Simulation summary

At the rev-vdW-DF2 level, the elementary step cyclo[C(CHCH3)CHCHCHCH]* + O* -> cyclo[C(CHCH2)CHCHCHCH]* + OH* on the Ir(211) surface (remark: not checked against measurements) shows a reaction energy (each species adsorbed separately) of -0.28 eV.

At the optB88-vdW//rev-vdW-DF2 level, cyclo[CH2CH2CH2CH2CH2CH2CH2CH]* → cyclo[CH2CH2CH2CH2CH2CH2CHCH]* + H* on Rh(111) (remark: not checked against measurements) shows a reaction energy (each species adsorbed separately) of -0.51 eV.